(111) facet of MgO, hydroxylated to 13.1 bridging OH per nm², Mg atom (in HMgO; bonded to O, and to 3 O of the surface) of the adsorbed product of the step O-Mg(C5H5)* + H2O → O-Mg(OH)* + CpH (earlier: MgCp2 binds at O-H and loses Cp as CpH), surface coverage 1.09 nm⁻² / r²SCAN on r²SCAN+rVV10 geometries (remark: the product may have lower forms) / Bader atomic charge q(Mg) in the electronic ground state: 1.65 e / net Bader charge of the core-ionized magnesium atom, core-hole charge included: 2.26 e / adsorbate's uptake of Bader electrons in response to core ionisation (overstates the charge transfer): 0.27